First-principles data

DFT (PBEsol) predicts that the (11-20) surface of CsLiS (space group P63/mmc) (4.3 Å film) has an ionization potential (IP) of 3.40 eV.
DFT (PBEsol) predicts that a (111)-oriented surface of elemental silver (space group Fm-3m) (film 4.7 angstroms in thickness) has a γ<sub>surf</sub> of 1.00 J m⁻². In the lab, Ag (Fm-3m) shows a mean surface energy of 1.13 J/m² (solid-vapor interface).
DFT (PBE) predicts that rutile MoO2 (space group P42/mnm) (remark: doubtful: it includes the strain energy of another functional's geometry) has a formation enthalpy of -1.80 eV/atom. As measured, MoO2 (P42/mnm) has a formation enthalpy of -130 kcal/mol (tetragonal, TiO2 type, 298 K).
PBE+D3(BJ) gives NbWSe3Te (space group Pm) a N(E) within ~0.4 eV of E<sub>F</sub> of 0.423 states/eV per atom.
DFT (PBE) gives a Zn<sub>Li</sub> center in Li-Pt-Sn compound LiPt<sub>2</sub>Sn (space group P6<sub>3</sub>/mmc) (sublattice concentration 1/8) a unit-cell edge length a of 4.506 Å, a lattice constant c of 8.231 Å, an average distance from the dopant site to its 14 nearest neighbors of 3.084 Å and a ΔV<sub>atom</sub>/V<sub>atom</sub> of 0.177 %.
DFT (PBE) gives BiSb<sub>3</sub>Se<sub>2</sub>Te<sub>4</sub> (space group Cm) (remark: without LO-TO splitting) a maximum zone-center phonon frequency (no LO-TO splitting) of 174 cm^-1.
DFT (PBEsol) gives a (001)-oriented surface of ytterbium silicide (YbSi) (space group Cmcm) (film 11.5 angstroms in thickness) a N(E) within ~0.2 eV of E<sub>F</sub> of 0.250 states/eV per atom.
HSE06@PBE gives a (0001)-oriented surface of calcium magnesium antimonide (CaMg<sub>2</sub>Sb<sub>2</sub>) (space group P-3m1) (film 22.4 angstroms in thickness) a theoretical energy gap of 1.70 eV.